Simulation summary

We ran PET-MAD-S 1.6 (machine-learned potential) on Sn2CdAs2 (R-3m) and found that its elastic tensor component C44 is 7.52 GPa, its Poisson's ratio from the Hill-averaged bulk and shear moduli is 0.361, its longitudinal acoustic velocity (polycrystalline average) is 3.224 km/s, its transverse wave speed cT in a polycrystalline solid is 1.506 km/s and its θD from the mean sound velocity is 173.1 K.

We ran rev-vdW-DF2 on Mg2Ge5ZnO8 (P4mm) (at 1 GPa) and found that its median ħω of optical transitions is 5.042 eV.

We ran DFT-HSE06 on Y3Ga2SiGe (Cm) and found that its DOS within ~0.2 eV of EF is 0.368 states/eV per atom, its G_VRH is 54.73 GPa, its Young's modulus E in the Hill approximation is 133.8 GPa, its Poisson's ratio from the Hill-averaged bulk and shear moduli is 0.223, its longitudinal acoustic velocity (polycrystalline average) is 5.281 km/s and its transverse wave speed cT in a polycrystalline solid is 3.154 km/s.

When InAuCu4 (C2/m) is calculated with DFT-PBEsol, the DOS within ~0.2 eV of EF is 0.300 states/eV per atom.

When Ni7Pt2Mn2 (C2/m) is calculated with PET-OMat-S (machine-learned potential), the min. optical phonon freq. at Γ (imag. as negative) is 83.01 cm⁻¹.

When Cd3Au4Zr2 (C2/m) is calculated with AM05, the DOS within ~0.2 eV of EF is 0.443 states/eV per atom.

We ran MACE-MPA-0 (machine-learned potential) on Cu2AgAsTe3S (Cm) and found that its min. optical phonon freq. at Γ (imag. as negative) is 37.66 cm⁻¹.

When CuBa2O2F2 (I4/mmm) (at 8 GPa) is calculated with WC, the DOS within ~0.2 eV of EF is 0.102 states/eV per atom.